DFT results

| Compound | Space group | Method | Result |
|---|---|---|---|
| C20H12Cl2HgN2 | P2/c | r²SCAN+rVV10 | nearest-neighbour bond length d(H–C) 1.08 angstrom; shortest C–C distance 1.21 angstrom; nearest-neighbour bond length d(N–C) 1.34 angstrom; nearest-neighbour bond length d(Hg–Cl) 2.39 angstrom |
| Na3FeH7 | P42/mnm | DFT-r2SCAN | nearest-neighbour bond length d(Fe–H) 1.51 angstrom; nearest-neighbour bond length d(Na–H) 2.18 angstrom |
| Yb2WO6 | P2/c | DFT-r2SCAN | nearest-neighbour bond length d(W–O) 1.84 angstrom; nearest-neighbour bond length d(Yb–O) 2.21 angstrom |
| ScFe2B6 | Immm | DFT-r2SCAN | shortest B–B distance 1.69 angstrom; nearest-neighbour bond length d(Fe–B) 2.01 angstrom; nearest-neighbour bond length d(Sc–B) 2.61 angstrom |
| Y5Ru4In | P4/mmm | DFT-r2SCAN | nearest-neighbour bond length d(Y–Ru) 2.89 angstrom; nearest-neighbour bond length d(Y–In) 3.31 angstrom |
| Ba3Sr3Bi2N2 | P63/mmc | r²SCAN+rVV10 | nearest-neighbour bond length d(Sr–N) 2.60 angstrom; nearest-neighbour bond length d(Ba–N) 2.69 angstrom; nearest-neighbour bond length d(Ba–Bi) 3.75 angstrom; nearest-neighbour bond length d(Sr–Bi) 3.75 angstrom |
| K2AgI4 | P21/m | r²SCAN+rVV10 | nearest-neighbour bond length d(Ag–I) 2.75 angstrom; nearest-neighbour bond length d(K–I) 3.49 angstrom |
| Ba2HgO2At2 | C2/m | r²SCAN+rVV10 | nearest-neighbour bond length d(Hg–O) 2.02 angstrom; nearest-neighbour bond length d(Ba–O) 2.61 angstrom; nearest-neighbour bond length d(Hg–At) 3.57 angstrom |
| Sr2PtAg | P21/m | DFT-r2SCAN | nearest-neighbour bond length d(Pt–Ag) 2.84 angstrom; nearest-neighbour bond length d(Sr–Pt) 3.18 angstrom |
| CaCuGa6 | P4/mmm | DFT-r2SCAN | shortest Ga–Ga distance 2.42 angstrom; nearest-neighbour bond length d(Cu–Ga) 2.53 angstrom; nearest-neighbour bond length d(Ca–Ga) 3.29 angstrom |
| PH4I | P4/nmm | r²SCAN+rVV10 | nearest-neighbour bond length d(P–H) 1.41 angstrom; nearest-neighbour bond length d(H–I) 2.81 angstrom |
| Zr2Ru5ZnB2 | P4/mbm | DFT-r2SCAN | nearest-neighbour bond length d(Ru–B) 2.19 angstrom; nearest-neighbour bond length d(Ru–Zn) 2.61 angstrom; nearest-neighbour bond length d(Zr–B) 2.62 angstrom |